compound	space group	system	functional	remark	result
wurtzite Al₀.₆₇Sc₀.₃₃N with 2.08% Mg and 2.08% Ti on the cation sublattice	-	fully relaxed, single Al₃₀Sc₁₆TiMgN₄₈ SQS	DFT (r2SCAN)	not checked against measurements	cell length a 3.276 angstrom; c 5.007 angstrom
Ca-Si co-doped h-BN-like AlN (4.17% Ca, 4.17% Si of cation sites), constrained to be planar	-	fully relaxed, single Al₄₄Ca₂Si₂N₄₈ SQS	r2SCAN+rVV10	not checked against measurements	cell length a 3.311 angstrom; c 4.166 angstrom
Be-doped rutile TiO₂ with 1 Be replacing Ti and 1 O vacancy per 12 formula units	-	lowest-energy arrangement identified, zero stress, space group P1, ideal rutile cell setting with a ≤ b	r2SCAN+rVV10	not checked against measurements	a-axis length 4.601 angstrom; unit-cell dimension b 4.606 angstrom; lattice constant c 2.936 angstrom; volume per f.u. 31.10 Å³; maximum deviation of the cell angles from 90° 0.9 degrees
polar orthorhombic (Pca21) HfO2 with Er on 6.25% of the cation sites and compensating vacancies on 1.56% of the O sites	-	stress-free, one quasi-random Hf30Er2O63 cell	DFT (PBEsol)	not checked against measurements	cell length a 5.240 angstrom; cell length b 5.032 angstrom; c 5.069 angstrom
zinc blende Ga0.75Sc0.25N with La on 2.08% of the cation sites	-	stress-free, one quasi-random Ga35Sc12LaN48 cell	r2SCAN+rVV10	not checked against measurements	cell length a 4.605 angstrom
polar orthorhombic (Pca21) HfO2 with Cr on 6.25% of the cation sites and compensating vacancies on 1.56% of the O sites	-	stress-free, one quasi-random Hf30Cr2O63 cell	r2SCAN+rVV10	not checked against measurements	cell length a 5.223 angstrom; cell length b 5.010 angstrom; c 5.028 angstrom
wurtzite Al0.75Sc0.25N with La on 8.33% of the cation sites	-	stress-free, one quasi-random Al32Sc12La4N48 cell	DFT-LDA	not checked against measurements	cell length a 3.272 angstrom; c 5.027 angstrom
wurtzite ZnO with 4.17% Li and 4.17% Ga on the cation sublattice	-	fully relaxed, single Zn₄₄Li₂Ga₂O₄₈ SQS	hybrid DFT (HSE06)	not checked against measurements	cell length a 3.244 angstrom; c 5.207 angstrom
wurtzite AlN with 25% Sr and 25% Hf on the cation sublattice	-	fully relaxed, single Al₂₄Sr₁₂Hf₁₂N₄₈ SQS	DFT (PBEsol)	not checked against measurements	cell length a 3.451 angstrom; c 5.255 angstrom
perovskite SrHfO3 with 6 Ba for Sr in 8 formula units	-	one quasi-random cell, stress-free, space group P2/m, pseudocubic axes a ≤ b ≤ c	DFT (PBEsol)	not checked against measurements; its symmetry isn't settled	a-axis length 4.128 angstrom; unit-cell dimension b 4.129 angstrom; lattice constant c 4.159 angstrom; volume per f.u. 70.88 Å³; ⟨B–X–B⟩ angle (B = octahedral cation, X = bridging anion) 169.7 degrees
polar orthorhombic (Pca21) HfO2 with Gd on 6.25% of the cation sites, Ce on 3.12% of the cation sites and compensating vacancies on 1.56% of the O sites	-	stress-free, one quasi-random Hf29Gd2CeO63 cell	hybrid DFT (HSE06)	not checked against measurements	cell length a 5.270 angstrom; cell length b 5.068 angstrom; c 5.107 angstrom
polar Pca2₁ phase of ZrO₂ with 6.25 cat.% Ge	-	film orientation (001), -2% biaxial strain, Zr₃₀Ge₂O₆₄ simulation cell, one quasi-random structure	DFT (r2SCAN)	not checked against measurements	cell length a 5.212 angstrom; cell length b 4.952 angstrom; c 5.144 angstrom
LuNiAl₂	Cmcm	b > c > a	DFT (r2SCAN)	-	cell length a 4.016 angstrom; unit cell dimension b 9.835 angstrom; lattice constant c 6.782 angstrom
wurtzite GaN with 4.17% Sr and 4.17% Ti on the cation sublattice	-	fully relaxed, single Ga₄₄Sr₂Ti₂N₄₈ SQS	DFT (PBEsol)	not checked against measurements	cell length a 3.219 angstrom; c 5.218 angstrom
zinc blende AlN co-doped with 8.33% Mg and 8.33% Hf on the cation sites	-	fully relaxed, single Al₄₀Mg₄Hf₄N₄₈ SQS	r2SCAN+rVV10	not checked against measurements	cell length a 4.439 angstrom
zinc-blende-type Al₀.₇₅Sc₀.₂₅N alloyed with Zr, with cation-site fractions of 12.5% Zr and 4.17% compensating vacancies	-	fully relaxed, single Al₂₈Sc₁₂Zr₆N₄₈ SQS	r2SCAN+rVV10	not checked against measurements	cell length a 4.584 angstrom